Computed values

r2SCAN gives Yb replacing Eu (Yb_Eu) in EuMg2Sb2 (space group P-3m1) (1 in 6) an energy of substitution of 0.42 eV.
r2SCAN+rVV10 gives Bi replacing Cu (Bi_Cu) in stannite Cu2HgSiTe4 (1 in 8) (remark: doubtful: it includes the strain energy of another functional's geometry) an energy of substitution of 2.47 eV.
PET-OMat-S (machine-learned potential) gives S substituting for Cl in Cs2NaFeCl6 (space group I4/mmm) (1 in 18) an energy of substitution of 2.42 eV.
rVV10 gives Cu replacing Si (Cu_Si) in orthorhombic silicon diselenide (space group Ibam) (1 in 12) an energy of substitution of 2.45 eV.
r2SCAN+D3(BJ)-ATM predicts that As replacing Se (As_Se) (next to 1 Y) in Ba2YInSe5 (space group P21) (1 in 20) (remark: doubtful: it includes the strain energy of another functional's geometry) has an energy of substitution of 2.78 eV.
SOGGA gives Se substituting for S (site 2 of 3) in Ag2GeSbS4 (space group Pmn21) (1 in 16) (remark: doubtful: it includes the strain energy of another functional's geometry) an energy of substitution of 0.04 eV.
r2SCAN predicts that Ti replacing vanadium (Ti_V) (site 1 of 2) in V3Mo5 (space group P4/mmm) (1 in 12) has an energy of substitution of 0.03 eV.
PBEsol predicts that Sn replacing Nb (Sn_Nb) in lithium niobite (LiNbO2) (space group P63/mmc) (1 in 8) has an energy of substitution of 6.23 eV.
HSE06 predicts that Be replacing Si (Be_Si) (site 2 of 2) in silica (SiO2) (space group Ibam) (1 in 12) has an energy of substitution of 7.25 eV.
r2SCAN gives Ga replacing B (Ga_B) (site 1 of 3) in NbVMo2B4 (space group Amm2) (1 in 12) (remark: doubtful: two programs disagree under PBEsol) an energy of substitution of 2.94 eV.
r2SCAN predicts that Sn replacing Al (Sn_Al) (site 4 of 5) in Ca2AgAl7 (space group C222) (1 in 21) (remark: doubtful: it includes the strain energy of another functional's geometry) has an energy of substitution of 0.11 eV.
PET-OMAD-S+D3(BJ) (machine-learned potential) predicts that Zn replacing In (Zn_In) in Hf6In2S (space group Fm-3m) (1 in 8) has an energy of substitution of 1.01 eV.